According to PBEsol, titanium incorporated on the silicon sublattice in fluorite-type nickel disilicide (1 out of 16) has a ΔE_sub of -0.35 eV. According to GLLB-SC, a two-dimensional crystal of ε-indium(II) selenide (space group P-6m2, No. 187) (3 monolayers) has a mh* (harmonic average over directions) of 3.279 m0. At the PET-OMat-S (machine-learned potential) level, niobium incorporated on the scandium sublattice in trigonal CaScPt2Ga2 (space group P-3m1, No. 164) (1 out of 6) shows a ΔE_sub of 1.53 eV. At the r2SCAN level, the (11-20) facet of trigonal CoCu2Al3 (space group P3m1, No. 156) (thickness t = 5.4 Å) shows a net spin moment of 0.24 μ_B/atom.